Relaxed structures from a DFT study of P on As's site at the Ga core of the 30° Shockley partial in GaAs (F-43m)

They can include metastable forms and reference structures, such as a clean host or a free molecule. Learned potentials proposed many of the starting structures, and made any amorphous part.

The defect in the dipole's cell (As287Ga288P, charge +2), relaxed in r2SCAN:
576
Lattice="21.4436 -19.6645 0.9696 20.3312 19.6645 -0.8532 0 0 16.0337" pbc="T T T"
As 12.492 9.4 -0.357
Ga 28.722 10.222 -0.282
As 17.194 6.133 -0.18
Ga 26.45 6.948 -0.202
As 19.485 9.396 -0.164
As 26.424 9.395 -0.207
Ga 14.826 10.209 -0.235
Ga 21.8 10.21 -0.158
As 14.85 12.674 -0.214
Ga 24.111 13.479 -0.153
As 21.914 2.853 -0.06
Ga 17.26 3.682 -0.111
Ga 24.212 3.677 -0.087
As 24.15 6.127 -0.144
Ga 19.512 6.943 -0.147
As 21.801 12.664 -0.127
Ga 17.183 13.484 -0.138
As 17.243 15.945 -0.056
As 24.133 15.932 -0.082
Ga 19.577 16.778 -0.028
As 12.97 -0.458 0.144
As 19.736 -0.413 0.079
Ga 15.215 0.413 0.059
Ga 22.037 0.403 0.067
Ga 19.872 -2.864 0.187
Ga 12.988 -2.917 0.288
Ga 26.873 -2.865 0.254
As 29.292 -6.947 0.408
As 31.637 -3.606 0.399
Ga 10.729 -6.302 0.467
Ga 31.62 -6.099 0.502
As 10.756 -3.895 0.474
As 8.393 -7.009 0.596
Ga 6.097 -2.902 0.716
Ga 33.998 -2.899 0.813
As 6.134 -0.429 0.855
Ga 3.896 0.442 0.959
As 34.287 -0.431 1.142
As 41.204 -0.421 1.095
Ga 38.918 0.423 1.152
As 4.216 2.883 1.197
Ga 6.58 3.681 1.264
As 6.635 6.139 1.369
Ga 34.547 3.789 1.451
As 34.538 6.217 1.511
Ga 32.222 0.667 1.568
As 32.228 3.046 1.626
Ga 8.981 6.919 1.56
Ga 11.325 10.235 1.623
As 11.426 2.805 1.684
As 13.688 6.127 1.725
Ga 29.915 6.981 1.672
As 29.899 9.422 1.695
As 9.579 -0.622 1.762
Ga 13.742 3.67 1.802
Ga 27.669 3.703 1.832
As 27.622 6.148 1.796
Ga 16.015 6.943 1.809
As 15.997 9.401 1.784
As 22.957 9.392 1.843
Ga 18.322 10.211 1.837
Ga 25.265 10.206 1.805
As 25.26 12.655 1.832
As 18.434 2.858 1.918
As 25.387 2.858 1.919
Ga 20.743 3.675 1.93
As 20.677 6.126 1.867
Ga 22.986 6.942 1.858
As 18.336 12.669 1.868
Ga 20.656 13.487 1.887
Ga 25.541 0.41 2.043
As 20.704 15.943 1.966
Ga 23.022 16.774 1.951
As 16.281 -0.415 2.119
As 23.241 -0.417 2.072
As 30.146 -0.408 2.056
Ga 11.764 0.393 2.077
Ga 18.579 0.41 2.079
As 18.721 -16.779 2.184
Ga 21.043 -15.951 2.161
As 21.107 -13.497 2.243
As 21.053 -3.681 2.199
Ga 16.412 -2.867 2.22
Ga 23.365 -2.869 2.205
Ga 23.431 -12.682 2.257
Ga 16.516 -12.65 2.296
As 16.508 -10.206 2.327
As 23.453 -10.225 2.289
Ga 18.82 -9.395 2.286
Ga 25.779 -9.416 2.336
As 25.774 -6.955 2.314
As 18.795 -6.946 2.274
Ga 14.158 -6.155 2.349
Ga 21.108 -6.133 2.261
As 14.119 -3.703 2.307
As 28.071 -3.677 2.302
Ga 28.101 -6.144 2.388
Ga 9.554 -3.01 2.405
Ga 30.406 -2.869 2.355
As 30.446 -10.268 2.49
Ga 11.877 -9.434 2.461
As 11.862 -6.995 2.492
As 32.787 -6.949 2.544
Ga 7.232 -6.2 2.612
As 7.248 -3.757 2.665
Ga 7.488 0.411 2.742
Ga 35.128 -6.17 2.751
As 35.176 -3.701 2.828
Ga 37.529 -2.892 2.921
As 2.824 -0.426 2.968
Ga 0.542 0.423 3.024
As 37.712 -0.423 3.127
Ga 35.452 0.474 3.188
As 7.793 2.823 3.258
As 35.616 2.918 3.44
Ga 33.391 6.995 3.547
Ga 10.169 3.579 3.61
As 10.162 6.065 3.597
Ga 31.038 3.794 3.674
As 31.074 6.218 3.675
Ga 12.491 6.921 3.704
As 12.492 9.398 3.654
Ga 28.736 10.224 3.713
As 14.928 2.852 3.85
As 17.188 6.126 3.83
Ga 26.455 6.956 3.807
As 19.486 9.395 3.844
As 26.431 9.403 3.798
Ga 14.823 10.213 3.776
As 14.842 12.68 3.8
As 21.921 2.855 3.942
As 28.802 2.894 3.861
Ga 17.253 3.671 3.901
Ga 24.217 3.68 3.917
As 24.156 6.129 3.86
Ga 19.509 6.94 3.863
Ga 21.803 10.212 3.851
As 21.813 12.668 3.879
Ga 17.175 13.487 3.871
Ga 24.127 13.488 3.853
As 24.177 15.946 3.923
Ga 28.954 0.46 4.036
As 17.225 15.947 3.954
Ga 19.557 16.776 3.98
As 19.773 -0.416 4.073
As 26.688 -0.424 4.084
Ga 15.059 0.409 4.092
Ga 22.065 0.406 4.057
As 22.178 -16.781 4.16
Ga 24.511 -15.954 4.176
Ga 17.606 -15.939 4.214
As 17.582 -3.688 4.221
As 24.544 -3.687 4.233
Ga 19.883 -2.867 4.192
As 12.734 -0.437 4.199
As 17.643 -13.487 4.288
As 24.582 -13.5 4.265
Ga 19.96 -12.672 4.256
Ga 26.915 -12.693 4.332
As 19.97 -10.218 4.288
Ga 15.353 -9.407 4.345
Ga 22.289 -9.406 4.29
As 15.33 -6.961 4.338
As 22.272 -6.951 4.275
Ga 17.635 -6.139 4.28
Ga 24.593 -6.145 4.303
Ga 12.942 -2.884 4.299
Ga 26.864 -2.878 4.273
As 13.05 -10.239 4.43
As 26.947 -10.232 4.355
As 29.289 -6.951 4.422
As 31.639 -3.624 4.435
Ga 29.28 -9.427 4.467
Ga 10.671 -6.139 4.483
Ga 31.62 -6.115 4.519
As 10.637 -3.662 4.497
As 8.385 -6.995 4.599
Ga 6.166 -2.904 4.718
Ga 33.998 -2.889 4.833
As 6.409 -0.441 4.813
Ga 4.083 0.415 4.93
As 41.125 -0.422 5.106
As 34.263 -0.419 5.169
Ga 38.839 0.427 5.171
As 4.243 2.871 5.195
Ga 6.594 3.671 5.258
As 6.645 6.132 5.366
Ga 34.537 3.788 5.489
As 34.535 6.216 5.541
Ga 8.986 6.919 5.562
Ga 11.326 10.236 5.633
Ga 32.198 0.669 5.661
As 11.386 2.782 5.716
As 32.216 3.05 5.686
As 13.676 6.109 5.739
Ga 29.902 7 5.701
As 29.894 9.435 5.703
Ga 13.724 3.646 5.82
As 27.613 6.152 5.808
Ga 16.007 6.933 5.817
As 15.995 9.394 5.79
Ga 18.321 10.208 5.843
Ga 25.265 10.2 5.814
As 25.255 12.648 5.845
As 18.442 2.857 5.923
As 25.366 2.856 5.933
Ga 20.751 3.673 5.936
Ga 27.641 3.709 5.873
As 20.681 6.124 5.873
Ga 22.989 6.938 5.865
As 22.958 9.388 5.851
As 18.337 12.667 5.87
Ga 20.658 13.487 5.889
Ga 23.028 16.781 5.942
As 20.709 15.944 5.961
As 16.307 -0.421 6.066
As 23.207 -0.423 6.084
As 30.122 -0.417 6.086
Ga 18.598 0.409 6.05
Ga 25.494 0.407 6.064
As 18.714 -16.78 6.206
Ga 21.037 -15.95 6.175
As 21.045 -3.685 6.212
Ga 16.414 -2.871 6.213
Ga 23.355 -2.873 6.216
As 21.101 -13.497 6.254
Ga 16.514 -12.652 6.312
Ga 23.423 -12.677 6.268
As 16.506 -10.208 6.343
As 23.449 -10.223 6.298
Ga 18.817 -9.398 6.299
Ga 25.776 -9.417 6.348
As 25.77 -6.957 6.325
As 18.791 -6.948 6.288
Ga 14.163 -6.158 6.343
Ga 21.103 -6.137 6.273
As 14.122 -3.708 6.284
As 28.062 -3.681 6.319
Ga 11.628 0.381 6.273
Ga 11.877 -9.439 6.434
As 11.866 -7.001 6.432
Ga 28.097 -6.148 6.402
Ga 30.397 -2.877 6.385
As 30.448 -10.269 6.497
As 32.787 -6.949 6.561
Ga 7.227 -6.216 6.629
Ga 9.523 -3.009 6.622
As 7.225 -3.777 6.71
Ga 35.122 -6.153 6.767
As 35.161 -3.681 6.859
Ga 37.517 -2.884 6.936
As 2.854 -0.416 6.902
Ga 7.349 0.431 6.941
Ga 0.563 0.423 6.973
As 37.665 -0.417 7.16
As 9.516 -0.616 7.252
Ga 35.383 0.465 7.292
As 7.757 2.85 7.285
As 35.601 2.913 7.474
Ga 10.148 3.597 7.632
As 10.154 6.076 7.609
Ga 33.374 7.017 7.57
Ga 31.037 3.793 7.745
As 31.062 6.222 7.69
Ga 12.488 6.925 7.713
As 12.493 9.4 7.663
Ga 28.724 10.218 7.727
As 17.196 6.132 7.836
Ga 26.45 6.948 7.825
As 26.424 9.394 7.81
Ga 14.825 10.213 7.781
As 14.849 12.68 7.802
As 14.951 2.85 7.856
As 28.793 2.894 7.873
Ga 17.263 3.681 7.905
Ga 24.213 3.675 7.94
As 24.15 6.124 7.873
Ga 19.514 6.942 7.87
As 19.486 9.395 7.851
Ga 21.802 10.209 7.858
As 21.802 12.663 7.887
Ga 17.182 13.487 7.874
Ga 24.112 13.478 7.861
As 24.133 15.931 7.931
Ga 28.914 0.455 8.046
As 21.915 2.852 7.957
As 17.242 15.946 7.952
Ga 19.575 16.78 7.982
As 19.734 -0.414 8.09
As 26.653 -0.423 8.079
Ga 15.218 0.412 8.075
Ga 22.036 0.402 8.076
As 22.186 -16.784 8.161
Ga 24.519 -15.957 8.175
Ga 17.588 -15.944 8.232
As 17.566 -3.682 8.231
As 24.535 -3.692 8.241
Ga 19.871 -2.865 8.202
As 12.972 -0.458 8.161
As 17.64 -13.492 8.302
As 24.585 -13.503 8.265
Ga 19.955 -12.675 8.268
Ga 26.921 -12.703 8.335
As 19.969 -10.222 8.298
Ga 22.287 -9.409 8.301
As 15.315 -6.952 8.349
As 22.27 -6.955 8.284
Ga 17.624 -6.134 8.29
Ga 24.589 -6.147 8.313
Ga 12.989 -2.918 8.304
Ga 26.849 -2.874 8.285
As 13.029 -10.206 8.442
As 26.948 -10.239 8.362
Ga 15.341 -9.4 8.356
As 29.289 -6.952 8.433
Ga 29.281 -9.428 8.476
Ga 10.73 -6.303 8.482
Ga 31.617 -6.1 8.53
As 10.758 -3.896 8.49
As 31.643 -3.612 8.454
As 8.394 -7.013 8.607
Ga 6.098 -2.903 8.729
Ga 33.997 -2.808 8.866
As 6.134 -0.43 8.867
Ga 3.897 0.441 8.969
As 41.196 -0.419 9.092
Ga 38.906 0.422 9.149
As 4.217 2.882 9.212
As 34.128 -0.354 9.253
Ga 6.581 3.681 9.281
As 6.636 6.139 9.386
Ga 34.486 3.772 9.515
As 34.528 6.206 9.547
Ga 8.981 6.92 9.578
Ga 11.326 10.239 9.642
As 11.427 2.805 9.701
As 32.188 3.018 9.713
As 13.689 6.126 9.742
Ga 29.897 7.012 9.711
As 29.891 9.445 9.717
As 9.579 -0.623 9.778
Ga 13.744 3.67 9.819
As 27.616 6.146 9.822
Ga 16.016 6.942 9.824
As 15.999 9.4 9.797
Ga 25.266 10.207 9.823
As 25.26 12.656 9.848
As 18.436 2.857 9.935
Ga 20.745 3.673 9.949
Ga 27.669 3.697 9.907
As 20.679 6.125 9.884
Ga 22.988 6.94 9.877
As 22.959 9.392 9.86
Ga 18.323 10.212 9.852
As 18.337 12.669 9.88
Ga 20.657 13.488 9.901
As 30.041 -0.411 10.037
As 25.381 2.858 9.951
As 20.704 15.944 9.977
Ga 23.022 16.774 9.964
As 16.285 -0.414 10.136
As 23.211 -0.422 10.091
Ga 11.765 0.392 10.094
Ga 18.584 0.409 10.096
Ga 25.499 0.408 10.074
As 18.719 -16.783 10.213
Ga 21.039 -15.954 10.181
As 21.044 -3.685 10.216
Ga 16.414 -2.866 10.237
Ga 23.353 -2.873 10.225
As 21.105 -13.501 10.26
Ga 16.503 -12.654 10.321
Ga 23.428 -12.685 10.275
As 16.505 -10.209 10.346
As 23.449 -10.229 10.307
Ga 18.815 -9.399 10.305
As 25.764 -6.963 10.332
As 18.791 -6.949 10.292
Ga 21.103 -6.137 10.279
As 14.12 -3.701 10.324
As 28.046 -3.689 10.324
Ga 25.774 -9.421 10.354
Ga 14.159 -6.152 10.367
Ga 28.088 -6.149 10.408
Ga 9.555 -3.01 10.421
Ga 30.36 -2.835 10.368
Ga 32.159 0.68 10.405
As 30.448 -10.267 10.508
Ga 11.876 -9.429 10.481
As 11.863 -6.99 10.509
As 32.792 -6.945 10.565
Ga 7.232 -6.202 10.626
As 7.248 -3.758 10.68
Ga 35.13 -6.153 10.766
As 35.186 -3.688 10.844
Ga 7.486 0.41 10.757
Ga 37.543 -2.889 10.935
As 2.825 -0.425 10.976
Ga 0.545 0.423 11.026
As 37.774 -0.432 11.137
Ga 35.5 0.389 11.209
As 7.793 2.822 11.274
As 35.601 2.869 11.466
Ga 10.169 3.579 11.627
As 10.163 6.064 11.614
Ga 33.378 7.009 11.571
As 31.055 6.264 11.707
Ga 12.491 6.921 11.72
As 12.494 9.397 11.671
Ga 28.73 10.236 11.737
Ga 31.104 3.852 11.757
As 17.189 6.126 11.846
Ga 26.455 6.959 11.83
As 26.429 9.407 11.818
Ga 14.825 10.211 11.789
As 14.848 12.675 11.808
As 14.929 2.852 11.867
As 28.857 2.871 11.887
Ga 17.253 3.671 11.918
Ga 24.215 3.678 11.944
As 24.156 6.129 11.882
Ga 19.509 6.94 11.88
As 19.486 9.396 11.86
Ga 21.803 10.213 11.867
As 21.812 12.67 11.896
Ga 17.179 13.483 11.887
Ga 24.126 13.489 11.87
As 24.174 15.947 11.939
As 21.918 2.855 11.966
As 17.235 15.941 11.968
Ga 19.564 16.774 11.996
As 19.772 -0.416 12.097
As 26.637 -0.422 12.108
Ga 15.061 0.409 12.109
Ga 22.063 0.406 12.087
Ga 28.915 0.397 12.054
As 22.182 -16.782 12.174
Ga 24.514 -15.953 12.192
Ga 17.57 -15.949 12.235
As 17.582 -3.686 12.239
Ga 19.883 -2.867 12.212
As 12.736 -0.435 12.216
As 17.641 -13.496 12.304
As 24.584 -13.499 12.281
Ga 19.955 -12.676 12.273
Ga 26.917 -12.69 12.349
As 19.967 -10.222 12.305
Ga 22.285 -9.409 12.307
As 22.267 -6.955 12.293
Ga 17.635 -6.137 12.298
Ga 24.587 -6.148 12.321
As 24.531 -3.693 12.251
Ga 12.942 -2.883 12.316
Ga 26.844 -2.869 12.291
As 13.052 -10.227 12.45
As 26.95 -10.228 12.372
Ga 15.353 -9.401 12.363
As 15.331 -6.957 12.356
As 29.297 -6.941 12.435
As 31.655 -3.589 12.431
Ga 29.284 -9.418 12.484
Ga 10.67 -6.135 12.501
Ga 31.624 -6.08 12.527
As 10.637 -3.658 12.514
As 8.382 -6.986 12.619
Ga 6.165 -2.905 12.733
Ga 34.03 -2.841 12.847
As 6.405 -0.441 12.829
Ga 4.078 0.415 12.946
Ga 32.257 0.727 12.906
As 41.161 -0.426 13.121
As 34.37 -0.412 13.237
Ga 38.888 0.424 13.174
As 4.244 2.871 13.212
Ga 6.595 3.671 13.274
As 6.645 6.133 13.382
Ga 34.455 3.758 13.479
As 34.532 6.196 13.545
P 32.239 2.996 13.63
Ga 8.986 6.92 13.578
Ga 11.326 10.242 13.646
As 11.385 2.782 13.732
Ga 29.897 7.025 13.723
As 29.89 9.454 13.731
Ga 13.723 3.646 13.836
As 13.676 6.109 13.755
As 27.618 6.147 13.826
Ga 16.007 6.933 13.834
As 15.995 9.393 13.806
Ga 25.264 10.204 13.833
As 18.439 2.858 13.941
Ga 27.666 3.695 13.857
As 20.679 6.126 13.892
Ga 22.988 6.941 13.882
As 22.957 9.391 13.869
Ga 18.321 10.208 13.861
As 18.338 12.666 13.889
As 25.254 12.651 13.864
Ga 20.659 13.487 13.908
As 30.272 -0.332 14.016
As 25.38 2.859 13.955
Ga 20.747 3.675 13.955
As 20.709 15.944 13.982
Ga 23.028 16.781 13.961
As 16.307 -0.42 14.085
As 23.212 -0.42 14.119
Ga 18.597 0.41 14.072
Ga 25.501 0.409 14.097
As 18.721 -16.78 14.212
Ga 21.039 -15.948 14.188
As 21.046 -3.684 14.232
Ga 16.414 -2.87 14.231
Ga 23.356 -2.872 14.237
As 21.106 -13.495 14.268
Ga 16.507 -12.66 14.322
Ga 23.427 -12.674 14.283
As 23.453 -10.219 14.314
Ga 18.815 -9.4 14.315
As 18.791 -6.949 14.305
As 25.779 -6.948 14.339
Ga 21.103 -6.137 14.291
As 14.122 -3.705 14.302
As 28.081 -3.659 14.319
Ga 30.4 -2.781 14.346
Ga 11.627 0.382 14.29
As 16.504 -10.213 14.358
Ga 25.78 -9.409 14.363
As 11.866 -6.994 14.45
Ga 14.164 -6.155 14.36
Ga 28.106 -6.127 14.409
As 30.45 -10.267 14.512
Ga 11.876 -9.43 14.451
As 32.79 -6.943 14.567
Ga 9.522 -3.008 14.639
Ga 7.226 -6.213 14.65
As 7.223 -3.774 14.728
Ga 35.132 -6.167 14.776
As 35.186 -3.703 14.851
As 2.857 -0.416 14.925
Ga 37.538 -2.889 14.952
Ga 0.568 0.424 14.999
Ga 7.345 0.431 14.959
As 37.758 -0.428 15.177
Ga 35.504 0.459 15.223
As 9.513 -0.615 15.269
As 7.755 2.849 15.302
As 35.608 2.908 15.445
Ga 10.147 3.597 15.649
Ga 31.109 3.753 15.585
As 10.153 6.076 15.625
Ga 33.38 7.02 15.559
As 31.083 6.194 15.681
Ga 12.487 6.925 15.729
As 14.948 2.851 15.874
As 28.845 2.898 15.863
Ga 29.018 0.46 15.976
As 26.732 -0.411 16.094
As 22.187 -16.782 16.176
Ga 24.521 -15.956 16.192
Ga 17.591 -15.939 16.23
As 17.567 -3.681 16.249
As 17.646 -13.488 16.311
As 24.587 -13.501 16.281
Ga 19.961 -12.672 16.281
As 19.974 -10.218 16.314
Ga 22.291 -9.404 16.316
As 22.278 -6.949 16.3
Ga 17.624 -6.133 16.307
Ga 24.598 -6.139 16.327
As 24.553 -3.682 16.257
Ga 26.923 -12.701 16.351
As 26.95 -10.235 16.378
Ga 15.343 -9.4 16.369
As 15.316 -6.952 16.366
As 13.031 -10.204 16.455
Ga 29.283 -9.425 16.49
